Simulation summary

With r2SCAN+U, we obtain for Y₂MnHfO₆ in P2₁/c an occupation n_2p per O atom of 5.0 and a barycentre of the filled part of the O 2p band referenced to the valence band edge Ev of -3.60 eV.
With r2SCAN, we obtain for BaZn₂In₂ in I4/mmm a ΔEf of -0.4 eV per atom.